Calculated properties

With GGA-PBEsol, we obtain for monoclinic S5Ta2 in C2/m, #12 (under an applied pressure of 2 GPa) a length of lattice vector a of 14.33 Å, a lattice constant b of 4.766 Å, a D_calc of 5.258 g cm⁻³, an average nearest-neighbour interatomic distance of 2.283 Å, a shortest bond length from Ta to its first coordination sphere of 2.200 Å and a volume change of -5.699 %. Calculations on orthorhombic O6Sn2TiZr in Pmm2, #25 (+1.5% uniaxial strain parallel to [010]) with r²SCAN yield a length of lattice vector a of 3.957 Å, a lattice constant b of 7.965 Å, a unit-cell parameter c of 4.385 Å, a D_calc of 5.678 g cm⁻³, an average nearest-neighbour interatomic distance of 2.001 Å and a shortest bond length from O to its first coordination sphere of 1.725 Å. Calculations on trigonal MgSnN2 (magnesium tin nitride) in P3m1, #156 with GGA-PBE yield a length of lattice vector a of 3.447 Å, a unit-cell parameter c of 5.593 Å, a D_calc of 4.935 g cm⁻³ and an average nearest-neighbour interatomic distance of 2.061 Å. Calculations on orthorhombic cesium lead bromide in Pnma, #62 with GGA-PBEsol yield a length of lattice vector a of 9.689 Å, a lattice constant b of 4.548 Å, a unit-cell parameter c of 16.67 Å, a D_calc of 5.243 g cm⁻³, an average nearest-neighbour interatomic distance of 3.087 Å and a d_min(Pb–any atom) of 2.859 Å. As measured, it has a = 5.874 Å (perovskite, on the paper's own axes) and a density of 4.86 g/cm³ (orthorhombic). Calculations on tetragonal O4TiV in P-42_1m, #113 (+0.5% (001) biaxial strain) with GGA-PBEsol yield a length of lattice vector a of 4.584 Å, a unit-cell parameter c of 5.751 Å, a D_calc of 4.474 g cm⁻³, an average nearest-neighbour interatomic distance of 1.898 Å, a shortest bond length from O to its first coordination sphere of 1.874 Å and a longest O–neighbour distance in the first coordination sphere of 1.985 Å. Calculations on orthorhombic AuCu3O8 in Amm2, #38 with PBE+D3(BJ) (remark: doubtful) yield a length of lattice vector a of 9.167 Å and a longest O–neighbour distance in the first coordination sphere of 2.047 Å. With GGA-PBEsol, we obtain for monoclinic Ge2Ni3Zn3 in Pm, #6 (+1.5% (001) biaxial strain) a length of lattice vector a of 4.499 Å, a lattice constant b of 4.267 Å, a unit-cell parameter c of 5.268 Å, a D_calc of 8.496 g cm⁻³, an average nearest-neighbour interatomic distance of 2.517 Å and a shortest bond length from Ni to its first coordination sphere of 2.513 Å. With r²SCAN, we obtain for CdZnSSe in P3m1 (+0.75% biaxial strain in the (0001) plane) a length of lattice vector a of 4.090 Å, a unit-cell parameter c of 13.39 Å, a D_calc of 4.943 g cm⁻³, an average nearest-neighbour interatomic distance of 2.460 Å, a shortest bond length from Zn to its first coordination sphere of 2.329 Å and a longest Zn–neighbour distance in the first coordination sphere of 2.487 Å. With r²SCAN, we obtain for tetragonal Al6HgZn in P4/mmm, #123 (+2.4% (110) biaxial strain) a length of lattice vector a of 4.052 Å, a unit-cell parameter c of 8.303 Å, a D_calc of 5.219 g cm⁻³, an average nearest-neighbour interatomic distance of 2.791 Å, a shortest bond length from Zn to its first coordination sphere of 2.791 Å and a longest Zn–neighbour distance in the first coordination sphere of 2.937 Å. Calculations on tetragonal lead titanate (-1.5% uniaxial strain parallel to [110]) with GGA-PBE yield a length of lattice vector a of 3.812 Å, a unit-cell parameter c of 4.836 Å, a D_calc of 7.162 g cm⁻³, an average nearest-neighbour interatomic distance of 1.990 Å, a shortest bond length from Ti to its first coordination sphere of 1.750 Å and a longest Ti–neighbour distance in the first coordination sphere of 1.750 Å. In the lab, unstrained PbTiO3 (P4mm) shows a density of 7.9 g/cm³ (single crystal). In the lab, unstrained PbTiO3 (tetragonal perovskite, P4mm) shows a = 3.903, c = 4.152 Å. Calculations on monoclinic O4SiSn in C2, #5 with GGA-PBE yield a length of lattice vector a of 9.139 Å, a lattice constant b of 5.270 Å, a unit-cell parameter c of 9.180 Å, a D_calc of 3.168 g cm⁻³, an average nearest-neighbour interatomic distance of 1.768 Å and an angle β between the conventional lattice vectors a and c of 91.69 degrees. Calculations on monoclinic S4Se4Sn2WZr in C2/m, #12 (+1.5% (100) biaxial strain) with r²SCAN yield a length of lattice vector a of 12.85 Å, a lattice constant b of 7.879 Å, a unit-cell parameter c of 7.346 Å, a D_calc of 5.135 g cm⁻³, an average nearest-neighbour interatomic distance of 2.538 Å and a shortest bond length from Zr to its first coordination sphere of 2.604 Å.